Calculated properties

At the SevenNet-0+D3(BJ) (machine-learned potential) level, cubic silicon nitride (at 15 GPa) shows an enthalpy relative to the P63/m structure of -77.34 meV/atom.